Computed values

CdTe(111)B/CaMg<sub>2</sub>Sb<sub>2</sub>(0001)
functional: r2SCAN+rVV10 with HSE06 band edges
band offset VBM(CdTe) − VBM(CaMg<sub>2</sub>Sb<sub>2</sub>): -0.703 eV
band offset CBM(CdTe) − CBM(CaMg<sub>2</sub>Sb<sub>2</sub>): -0.586 eV

Sn(101)/TmMg(110) junction
functional: r2SCAN+rVV10
work of separation: 2.12 J m⁻²
shortest film–substrate distance: 2.89 angstrom
work function of Sn minus that of TmMg: 0.346 eV

BP(110)/Se(10-10)
functional: r2SCAN+rVV10 with HSE06 band edges
band offset VBM(BP) − VBM(Se): -0.544 eV
band offset CBM(BP) − CBM(Se): -0.169 eV

KCl(100)/IrF<sub>3</sub>(10-11)
functional: r2SCAN+rVV10 with HSE06 band edges
band offset VBM(KCl) − VBM(IrF<sub>3</sub>): -0.262 eV
band offset CBM(KCl) − CBM(IrF<sub>3</sub>): 3.10 eV